Computed values

r2SCAN run on Y3RuIn3Ge2 (P-62m) finished: resistivity × MFP, worst axis = 61.3 ×10⁻¹⁶ Ω m²
r2SCAN run on RhTe (P2₁/c, #14) finished: bandgap calculated with spin–orbit coupling (SOC) = 0.00 eV
r²SCAN+rVV10 run on C4H5IN4O2 (P-1) finished: bulk modulus B = 15 GPa
r2SCAN run on In₂TiMg (P4/mmm, #123) finished: average atomic basin volume of magnesium from Bader analysis = 6.5 Å³, average atomic basin volume of titanium from Bader analysis = 15.5 Å³, average atomic basin volume of indium from Bader analysis = 29.6 Å³